First-principles data

| formula | space group | system | theory | remark | total spin population on the Cu atoms [electrons] | total spin population on the Hf atoms [electrons] | total spin population on the O atoms [electrons] | total spin population on the Sn atoms [electrons] |
|---|---|---|---|---|---|---|---|---|
| monoclinic hafnium oxide | P2_1/c | Cu–Sn complex (Cu_i–Sn_Hf), charge state 0, total spin 1/2, approximate point group C1 | r²SCAN on HSE06 geometries | this charge is never the stable one | 0.10 | 0.07 | 0.50 | 0.33 |